formula, symmetry, case, functional, remark, result
FeNb2S6, "Cc, No. 9", -, LDA, -, density of states within about 0.4 eV of the Fermi level 0.422 states/eV per atom; spin polarisation near the Fermi level 8.81 %; largest spin moment on one atom 0.788 μB
CaGa2Sb, "P4/mmm, No. 123", -, LDA, doubtful, mean Fermi velocity 6.883 10⁵ m/s
TiWIrCu, "Pm, No. 6", -, SevenNet-0 (machine-learned potential), doubtful: it relaxed to a cell whose proportions differ from the given one's by over 8%, shear modulus (Hill average) 48.89 GPa; Young's modulus (Hill average) 137.6 GPa; Poisson's ratio (Hill average) 0.407; longitudinal speed of sound in a polycrystal 4.695 km/s; transverse speed of sound in a polycrystal 1.857 km/s; elastic Debye temperature 258.2 K
CsRbLa2O4, "P-6m2, No. 187", uniaxial strain ∥ [1-100]: -2%, HSE06+BSE, -, reflectance at 589 nm 11.97 %; refractive index at 589 nm 2.058